DFT results

Crystal  Symmetry  Functional  Result
Pd6Au5In  Immm, orthorhombic  r2SCAN meta-GGA  imaginary dielectric function ε2 (interband only) at 0.5 eV 30; imaginary dielectric function ε2 (interband only) at 0.75 eV 24; imaginary dielectric function ε2 (interband only) at 1 eV 24; imaginary dielectric function ε2 (interband only) at 1.25 eV 25; imaginary dielectric function ε2 (interband only) at 1.5 eV 26; imaginary dielectric function ε2 (interband only) at 2 eV 17
LaIrCuSi2  I-4m2, tetragonal  r2SCAN meta-GGA  imaginary dielectric function ε2 (interband only) at 3 eV 10; imaginary dielectric function ε2 (interband only) at 5 eV 8.3